At the PET-OMat-S (machine-learned potential) level, Li2AlGaTe2Se2 (P1) shows a B0 of 31 GPa. At the PET-OMat-S (machine-learned potential) level, V4Co4Ni (I4/mmm) shows a B0 of 211 GPa. At the PET-OMAD-S (machine-learned potential) level, Au4Cu4Sn (I4/m) (remark: doubtful: it relaxed to a cell whose proportions differ from the given one's by over 8%) shows a B0 of 128 GPa. According to SevenNet-0 (machine-learned potential), LuSc3In2F14 (Imm2) has a B0 of 71 GPa. According to SevenNet-l3i5 (machine-learned potential), Ba4GeTeI2 (P2/m) has a B0 of 20 GPa. At the PBEsol level, FePt3Ni4 (Immm) shows a B0 of 240 GPa. According to PET-OMat-S (machine-learned potential), Sr2Mg2GaSn (Pmc2_1) has a B0 of 33 GPa. At the SevenNet-0 (machine-learned potential) level, CsAuZnSe2 (Cmme) shows a B0 of 16 GPa. At the PBEsol level, Ag2ZnCl4 (I-4) shows a B0 of 13 GPa. According to MACE-MPA-0 (machine-learned potential), La3Y5O12 (Pm) has a B0 of 119 GPa. At the EAM (force field) level, Fe6Co2Pd3Ni (P4mm) (remark: doubtful: it relaxed to a cell whose proportions differ from the given one's by over 8%) shows a B0 of 142 GPa. According to SOGGA, K4CuAgSb2 (C2/m) has a B0 of 20 GPa. According to SOGGA, AgInTeSe (I212121) has a B0 of 50 GPa. According to MACE-MPA-0 (machine-learned potential), Ti2Cu3Al (P6_3/mmc) has a B0 of 132 GPa. At the PET-OMAD-S (machine-learned potential) level, Ge7Si6C3 (R3m) shows a B0 of 97 GPa. According to HSE06, MgZn2SSe2 (Cm) has a B0 of 61 GPa.